Calculated properties

| Compound | Space group | Theory | E_form [eV atom⁻¹] |
|---|---|---|---|
| Rh2SiTe2 | P-3m1, No. 164 | r2SCAN | -0.44 |